Calculations on D022 vanadium trialuminide(100) in I4/mmm (slab thickness = 3.8 Å) with vdW-DF yield an electron work function of 4.07 eV.
Calculations on FePtPdNi in Pmmm with PET-OMat-S (machine-learned potential) yield a polycrystalline shear modulus in the Voigt-Reuss-Hill approximation of 84.18 GPa, a Young's modulus (Voigt–Reuss–Hill average) of 210.7 GPa and a Voigt-Reuss-Hill Poisson ratio ν_VRH of 0.252.